First-principles data

[PBEsol] charge-compensated Gd/Si co-doped polar orthorhombic HfO₂ (Pca2_1) with Gd on 12.5% and Si on 6.25% of cation sites and vacancies on 3.12% of O sites, zero stress, one Hf₂₆Gd₄Si₂O₆₂ special quasirandom structure (SQS) (remark: not checked against measurements; the polar phase is strongly distorted): lattice constant a = 5.276 Å, lattice constant b = 5.068 Å, lattice constant c = 5.106 Å
[PBEsol] AlN (wurtzite), Ca content 8.33% and Zr content 8.33% of cation sites, (0001) film, -1% epitaxial strain, one Al₄₀Ca₄Zr₄N₄₈ SQS supercell (remark: not checked against measurements): lattice constant a = 3.181 Å, lattice constant c = 5.090 Å
[r2SCAN] h-BN-like Al₀.₇₅Sc₀.₂₅N with 33.3% Ga substitution on the cation sublattice, layers constrained to be planar, zero stress, one Al₂₀Ga₁₆Sc₁₂N₄₈ special quasirandom structure (SQS): lattice constant a = 3.408 Å, lattice constant c = 4.399 Å
[LDA] CaHfO₃ in its perovskite form, (111)-oriented film under +2% biaxial strain, space group P21/c, pseudocubic setting with a ≤ b ≤ c (remark: not checked against measurements): lattice constant a = 3.951 Å, lattice constant b = 3.951 Å, lattice constant c = 3.982 Å, volume per formula unit = 62.10 Å³, mean bond angle at the anions that join octahedra = 145.5 degrees, largest deviation of a cell angle from 90° = 1.9 degrees
[r2SCAN] polar Pca2₁ phase of ZrO₂ with 6.25 cat.% Ce, (111) film, -1% epitaxial strain, one Zr₃₀Ce₂O₆₄ SQS supercell (remark: not checked against measurements): lattice constant a = 5.277 Å, lattice constant b = 5.085 Å, lattice constant c = 5.114 Å
[r²SCAN+rVV10] KTaO₃ in its perovskite form, stress-free, space group Pm-3m, pseudocubic axes a ≤ b ≤ c: lattice constant a = 3.982 Å, lattice constant b = 3.982 Å, lattice constant c = 3.982 Å, volume per formula unit = 63.14 Å³
[PBEsol] Zn/Hf co-doped zinc-blende GaN (4.17% Zn and 4.17% Hf, as fractions of cation sites), zero stress, one Ga₄₄Zn₂Hf₂N₄₈ special quasirandom structure (SQS) (remark: not checked against measurements): lattice constant a = 4.520 Å
[LDA] layered hexagonal (held flat) Al0.67Sc0.33N with Hf on 18.8% of the cation sites and compensating vacancies on 6.25% of the cation sites, stress-free, one quasi-random Al20Sc16Hf9N48 cell (remark: not checked against measurements): lattice constant a = 3.502 Å, lattice constant c = 4.338 Å
[r2SCAN] NaCl-type GaN with Sc substituting 45.8% of the cations, zero stress, one Ga₂₆Sc₂₂N₄₈ special quasirandom structure (SQS): lattice constant a = 4.361 Å
[r²SCAN+rVV10] wurtzite Al₀.₇₅Sc₀.₂₅N alloyed with B at 8.33% of the cation sites, (0001) film, +3% epitaxial strain, one Al₃₂Sc₁₂B₄N₄₈ SQS supercell (remark: not checked against measurements): lattice constant a = 3.302 Å, lattice constant c = 4.791 Å
[r2SCAN] polar orthorhombic (Pca21) Hf0.5Zr0.5O2 with Si on 6.25% of the cation sites, (111) film at 0% biaxial strain, one quasi-random Hf15Zr15Si2O64 cell (remark: not checked against measurements): lattice constant a = 5.298 Å, lattice constant b = 5.042 Å, lattice constant c = 5.055 Å
[HSE06] wurtzite GaN alloyed with Nd at 16.7% of the cation sites, zero stress, one Ga₄₀Nd₈N₄₈ special quasirandom structure (SQS) (remark: not checked against measurements): lattice constant a = 3.313 Å, lattice constant c = 5.305 Å
[PBEsol] wurtzite Al0.67Sc0.33N with La on 8.33% of the cation sites, (0001) film at +1% biaxial strain, one quasi-random Al28Sc16La4N48 cell (remark: not checked against measurements): lattice constant a = 3.367 Å, lattice constant c = 5.010 Å
[r²SCAN+rVV10] anatase TiO₂ supercell of 8 formula units with 1 Al and 1 P substituting for Ti, lowest in energy of the arrangements tried, cell shape and volume relaxed, space group P1, parent anatase cell axes with a ≤ b (remark: not checked against measurements): lattice constant a = 3.644 Å, lattice constant b = 3.852 Å, lattice constant c = 9.594 Å, volume per formula unit = 33.66 Å³, largest deviation of a cell angle from 90° = 1.2 degrees
[r2SCAN] polar Pca2₁ phase of HfO₂ with 18.8 cat.% Lu and compensating vacancies on 4.69% of O sites, zero stress, one Hf₂₆Lu₆O₆₁ special quasirandom structure (SQS) (remark: not checked against measurements; the polar phase is strongly distorted; a more distorted form of the stress-free polar phase is lower): lattice constant a = 5.213 Å, lattice constant b = 5.079 Å, lattice constant c = 5.129 Å
[r²SCAN+rVV10] GaN (wurtzite), Zn content 33.3% and Nb content 16.7% of cation sites, zero stress, one Ga₂₄Zn₁₆Nb₈N₄₈ special quasirandom structure (SQS) (remark: not checked against measurements): lattice constant a = 3.259 Å, lattice constant c = 5.204 Å
[LDA] charge-compensated Al/Ti co-doped polar orthorhombic HfO₂ (Pca2_1) with Al on 12.5% and Ti on 6.25% of cation sites and vacancies on 3.12% of O sites, zero stress, one Hf₂₆Al₄Ti₂O₆₂ special quasirandom structure (SQS) (remark: not checked against measurements; the polar phase is strongly distorted): lattice constant a = 5.142 Å, lattice constant b = 4.920 Å, lattice constant c = 4.970 Å
[PBEsol] rocksalt MgO with 2 Mg replaced by Ca in a supercell of 16 formula units, one quasi-random cell, stress-free, space group Fmmm, pseudocubic axes a ≤ b ≤ c (remark: not checked against measurements): lattice constant a = 4.293 Å, lattice constant b = 4.293 Å, lattice constant c = 4.294 Å, volume per formula unit = 19.79 Å³, largest deviation of a cell angle from 90° = 0.1 degrees
[LDA] layered hexagonal (held flat) GaN with B on 4.17% of the cation sites, clamped to the wurtzite phase's (0001) plane at 0% biaxial strain, one quasi-random Ga46B2N48 cell (remark: not checked against measurements): lattice constant a = 3.127 Å, lattice constant c = 5.103 Å
[LDA] wurtzite GaN alloyed with Nd at 25% of the cation sites, zero stress, one Ga₃₆Nd₁₂N₄₈ special quasirandom structure (SQS) (remark: not checked against measurements): lattice constant a = 3.334 Å, lattice constant c = 5.313 Å
[r²SCAN+rVV10] Zn/Si co-doped zinc-blende GaN (25% Zn and 25% Si, as fractions of cation sites), zero stress, one Ga₂₄Zn₁₂Si₁₂N₄₈ special quasirandom structure (SQS) (remark: not checked against measurements): lattice constant a = 4.424 Å
[r2SCAN] TiN [Fm-3m]: lattice constant a = 4.239 Å; vs experimental value: a = 4.249 Å
[LDA] Ruddlesden-Popper Sr3Ti2O7 with 2 Sn for Ti in 2 formula units, lowest arrangement found, stress-free, space group P21/m, the ideal Ruddlesden-Popper cell's axes a ≤ b (remark: not checked against measurements): lattice constant a = 3.945 Å, lattice constant b = 3.945 Å, lattice constant c = 20.113 Å, volume per formula unit = 156.46 Å³, mean bond angle at the anions that join octahedra = 168.3 degrees, largest deviation of a cell angle from 90° = 0.6 degrees
[LDA] planar-constrained hexagonal h-AlN with 4.17% of the cations replaced by Ca and 4.17% by Zr, zero stress, one Al₄₄Ca₂Zr₂N₄₈ special quasirandom structure (SQS) (remark: not checked against measurements): lattice constant a = 3.325 Å, lattice constant c = 4.167 Å